Task: estimate the r2SCAN, with a core hole result for CuAu-I-type MnPt (element: Pt).
Answer: average Pt 4f7/2 binding energy (core-hole method) 72.15 eV and maximum Pt 4f7/2 BE difference between sites 0.00 eV